Calculated properties

Within LDA on r2SCAN+rVV10 geometries, a vacancy of oxygen at the 180-degree domain wall on (100) in polar orthorhombic (Pca21) HfO2 (with the tetragonal pattern reversed and the polar layers in register, charge 0, defect at (0.25, 0.75, 0.25) of the non-polar parent's cell, 3-fold O site, one defect per 51 Å² of wall) (remark: not checked against measurements; the wall slides freely from some places) is found to have a defect–wall interaction energy, with attraction counted as positive of 0.331 eV.